First-principles data

Compound  Symmetry  Case  Theory  Remark  Change in relaxed ideal work of fracture per Pd atom (energy at the new surface minus that in the bulk, negative if embrittling) [eV]  Relaxed (W_sep − W_sep,pure)/W_sep,pure [%]
cobalt (Co)  P63/mmc, no. 194  brittle cleavage along a (0001) sheet of Pd solutes occupying Co lattice sites, 4.78 Pd per nm² or 1 per 4 primitive cells of the plane, neutral cell, cut between atomic planes 1.98 Å apart  RPBE on rescaled PBEsol geometries  the same calculation in PBEsol missed its lab check  -0.63  -12.0